Task: estimate the optB86b-vdW result for a parallel bilayer of H-MoTe2 in AbA BcB stacking (sites lettered from the bottom, anions in capitals) (remark: not checked against measurements).
Answer: electrostatic potential jump from the vacuum below to the vacuum above -56.6 mV, rigid-layer shear mode frequency 16.1 cm-1, ω_LBM (rigid layers) 24.4 cm-1, valence band splitting at the K point (top two bands) 66 meV and site-averaged interlayer electrostatic potential difference φ_upper − φ_lower -53.2 mV

Q: What does rev-vdW-DF2 give for ZrS2 on GaSe (antiparallel heterobilayer, AbbA AcB stacking) (registry given bottom first, anions in caps, strained to a shared lattice constant a) (remark: not checked against measurements)?
A: The electrostatic potential jump from the vacuum below to the vacuum above is -164.6 mV.

Task: estimate the HSE06-D3(BJ) on r2SCAN+rVV10 geometries result for AbA-BcB-CbC-BaB-stacked 4-layer MoS2 (stacking written from the bottom layer up, anion sites capitalized) (remark: not checked against measurements).
Answer: electrostatic potential jump from the vacuum below to the vacuum above -101.6 mV and vertical electric polarisation P_2D (upwards taken as positive) -0.900 pC/m

Q: What does HSE06-D3(BJ) on r2SCAN+rVV10 geometries give for WS2 (4 layers, stacking order AbA BcB CaC AcA) (stacking written from the bottom layer up, anion sites capitalized) (remark: not checked against measurements)?
A: The electrostatic potential jump from the vacuum below to the vacuum above is -97.9 mV and the vertical electric polarisation P_2D (upwards taken as positive) is -0.867 pC/m.

Task: estimate the optB86b-vdW result for the AbC AcB structure of the antiparallel (AP) bilayer with SnS2 above ZrS2 (registry given bottom first, anions in caps, strained to a shared lattice constant a) (remark: not checked against measurements).
Answer: electrostatic potential jump from the vacuum below to the vacuum above 35.5 mV, rigid-layer shear mode frequency 19.6 cm-1 and ω_LBM (rigid layers) 37.1 cm-1

Q: What does rev-vdW-DF2 give for an anti-aligned HfS2-on-GaS bilayer in the AbbA CbA registry (registry given bottom first, anions in caps, strained to a shared lattice constant a) (remark: not checked against measurements)?
A: The electrostatic potential jump from the vacuum below to the vacuum above is -28.5 mV, the rigid-layer shear mode frequency is 17.5 cm-1 and the ω_LBM (rigid layers) is 31.5 cm-1.

Task: estimate the HSE06-D3(BJ) on r2SCAN+rVV10 geometries result for a 4-layer stack of InSe in AbbA BccB CbbC AccA stacking (stacking written from the bottom layer up, anion sites capitalized) (remark: not checked against measurements).
Answer: electrostatic potential jump from the vacuum below to the vacuum above 0.0 mV and vertical electric polarisation P_2D (upwards taken as positive) 0.000 pC/m

Q: What does optB86b-vdW give for an antiparallel bilayer of GaSe-type AlS on H-MoTe2 in AbA AccA stacking (registry given bottom first, anions in caps, strained to a shared lattice constant a) (remark: not checked against measurements)?
A: The electrostatic potential jump from the vacuum below to the vacuum above is 18.3 mV.

Q: What does rev-vdW-DF2 give for a parallel-stacked BN bilayer with the top-layer anions directly above the bottom-layer cations (in-plane lattice strained +1% along both axes, site letters run upward, cations lowercase and anions uppercase) (remark: not checked against measurements)?
A: The electrostatic potential jump from the vacuum below to the vacuum above is 140.2 mV, the rigid-layer shear mode frequency is 35.3 cm-1, the ω_LBM (rigid layers) is 85.6 cm-1 and the site-averaged interlayer electrostatic potential difference φ_upper − φ_lower is 135.9 mV.

Task: estimate the optB86b-vdW result for an antiparallel bilayer of PtS2 on HfS2 in AbC CbA stacking (registry given bottom first, anions in caps, strained to a shared lattice constant a) (remark: not checked against measurements).
Answer: electrostatic potential jump from the vacuum below to the vacuum above 119.4 mV

Q: What does optB86b-vdW give for an antiparallel bilayer of boron phosphide on MoS2 in AbA Cb stacking (sites lettered from the bottom, anions in capitals, strained to a common lattice) (remark: not checked against measurements)?
A: The electrostatic potential jump from the vacuum below to the vacuum above is 292.8 mV, the rigid-layer shear mode frequency is 30.7 cm-1 and the ω_LBM (rigid layers) is 59.8 cm-1.

Q: What does optB86b-vdW give for an antiparallel bilayer of SnS2 on H-MoTe2 in AbA CbA stacking (registry given bottom first, anions in caps, strained to a shared lattice constant a) (remark: not checked against measurements)?
A: The electrostatic potential jump from the vacuum below to the vacuum above is -241.4 mV, the rigid-layer shear mode frequency is 18.3 cm-1 and the ω_LBM (rigid layers) is 28.3 cm-1.

Task: estimate the HSE06-D3(BJ) on r2SCAN+rVV10 geometries result for a bilayer of α-In2Se3-type Ga2Se3 (fourfold side down) in AbBcA AbBcA stacking (sites lettered from the bottom, anions in capitals) (remark: not checked against measurements).
Answer: electrostatic potential jump from the vacuum below to the vacuum above -2625.9 mV

Task: estimate the rev-vdW-DF2 result for a two-layer MoSe2/MoSSe heterostack (bottom to top: MoSe2, then Se-Mo-S, on sites AbA CaC) (registry given bottom first, anions in caps, strained to a shared lattice constant a) (remark: not checked against measurements).
Answer: electrostatic potential jump from the vacuum below to the vacuum above -692.2 mV, rigid-layer shear mode frequency 18.5 cm-1 and ω_LBM (rigid layers) 30.8 cm-1

Q: What does LDA give for a stack of α-In2Se3-type In2S3 (fourfold side up), α-In2Se3-type In2S3 (fourfold side up) and α-In2Se3-type In2S3 (fourfold side down) (bottom to top) in AcBbA BaCcB CaAbC stacking (sites lettered from the bottom, anions in capitals) (remark: not checked against measurements; rough, as the gap is nearly or fully closed)?
A: The electrostatic potential jump from the vacuum below to the vacuum above is 1111.1 mV and the vertical electric polarisation P_2D (upwards taken as positive) is 9.838 pC/m.

Q: What does optB86b-vdW give for an antiparallel bilayer of ZrSe2 on GaSe midway between AbbA BaC and AbbA CbA stacking (sites lettered from the bottom, anions in capitals, strained to a common lattice) (remark: not checked against measurements)?
A: The electrostatic potential jump from the vacuum below to the vacuum above is -91.3 mV.

Q: What does optB86b-vdW give for an antiparallel bilayer of WSi2N4 on MoSi2N4 in AbBcBbA BaAcAaB stacking (registry given bottom first, anions in caps, strained to a shared lattice constant a) (remark: not checked against measurements)?
A: The electrostatic potential jump from the vacuum below to the vacuum above is 1.4 mV, the rigid-layer shear mode frequency is 22.4 cm-1 and the ω_LBM (rigid layers) is 31.9 cm-1.

Task: estimate the HSE06-D3(BJ) on r2SCAN+rVV10 geometries result for a 4 ML thick MoSe2 film stacked as AbA-CaC-AcA-CbC (stacking written from the bottom layer up, anion sites capitalized) (remark: not checked against measurements).
Answer: electrostatic potential jump from the vacuum below to the vacuum above 0.0 mV and vertical electric polarisation P_2D (upwards taken as positive) 0.000 pC/m

Task: estimate the HSE06-D3(BJ) on r2SCAN+rVV10 geometries result for a parallel bilayer of GaSe-type AlTe on InSe in AbbA CaaC stacking (registry given bottom first, anions in caps, strained to a shared lattice constant a) (remark: not checked against measurements).
Answer: electrostatic potential jump from the vacuum below to the vacuum above 97.6 mV

Q: What does HSE06-D3(BJ) on r2SCAN+rVV10 geometries give for monolayer MoS2 sandwiched between two WS2 monolayers in AbA BcB AbA registry (registry given bottom first, anions in caps, strained to a shared lattice constant a) (remark: not checked against measurements)?
A: The electrostatic potential jump from the vacuum below to the vacuum above is 0.0 mV and the vertical electric polarisation P_2D (upwards taken as positive) is 0.000 pC/m.

Q: What does HSE06-D3(BJ) on r2SCAN+rVV10 geometries give for a bilayer of WSSe (S-W-Se from the bottom) on MoSSe (S-Mo-Se from the bottom) in AbA BaB stacking (registry given bottom first, anions in caps, strained to a shared lattice constant a) (remark: not checked against measurements)?
A: The electrostatic potential jump from the vacuum below to the vacuum above is 1499.9 mV.

Task: estimate the HSE06-D3(BJ) on r2SCAN+rVV10 geometries result for AbC AcB-stacked antiparallel bilayer PtSe2 (P = 8 GPa along the layer normal, ABC notation starting at the bottom, uppercase for anion sites) (remark: not checked against measurements).
Answer: electrostatic potential jump from the vacuum below to the vacuum above 172.3 mV

Q: What does HSE06-D3(BJ) on r2SCAN+rVV10 geometries give for an antiparallel bilayer of H-WTe2 on H-MoTe2 in AbA CbC stacking (registry given bottom first, anions in caps, strained to a shared lattice constant a) (remark: not checked against measurements)?
A: The electrostatic potential jump from the vacuum below to the vacuum above is 28.6 mV.

Task: estimate the rev-vdW-DF2 result for monolayer α-In2Se3 (tetrahedral side up) atop monolayer α-In2Se3 (tetrahedral side down) in the AbBcA BaCcB arrangement (in-plane lattice strained -2% along both axes, site letters run upward, cations lowercase and anions uppercase) (remark: not checked against measurements; a layer's own planes slip at some shifts, so it may keep its form only by symmetry).
Answer: electrostatic potential jump from the vacuum below to the vacuum above 27.6 mV, rigid-layer shear mode frequency 12.2 cm-1, ω_LBM (rigid layers) 21.3 cm-1 and site-averaged interlayer electrostatic potential difference φ_upper − φ_lower 28.1 mV

Task: estimate the rev-vdW-DF2 result for a bilayer of GaSe-type In2SSe (Se-In-In-S from the bottom) on InSe in AbbA CbbC stacking (sites lettered from the bottom, anions in capitals, strained to a common lattice) (remark: not checked against measurements).
Answer: electrostatic potential jump from the vacuum below to the vacuum above -231.5 mV, rigid-layer shear mode frequency 14.1 cm-1 and ω_LBM (rigid layers) 22.8 cm-1

Q: What does rev-vdW-DF2 in Quantum ESPRESSO on VASP's geometries give for CdBr2 on InSe (antiparallel heterobilayer, AbbA BaC stacking) (registry given bottom first, anions in caps, strained to a shared lattice constant a) (remark: not checked against measurements)?
A: The electrostatic potential jump from the vacuum below to the vacuum above is 56.7 mV.